Calculated properties

According to BLYP, a (100) film of Al4 Mg1 Y1 (film thickness ca. 9 Å, Miller–Bravais indices {11-20} in the underlying hexagonal lattice) has a vacuum work function of 3.33 eV. According to BEEF-vdW, a (10-10) film of Mn3 Sn1 (roughly 9 angstroms thick) (remark: doubtful) has a vacuum work function of 4.67 eV. At the DFT (PBEsol) level, the orthorhombic Hf2 Nb1 O8 Ta1 (010) surface [Cmm2] (10.2-Å-thick slab) (remark: doubtful: a label or description may not fit the structure that was computed) shows a vacuum work function of 3.63 eV. According to DFT-LDA, the hexagonal Sc3 Si2 Zn4 (10-10) surface [P-62m] (5.6-Å-thick slab) has a vacuum work function of 3.27 eV.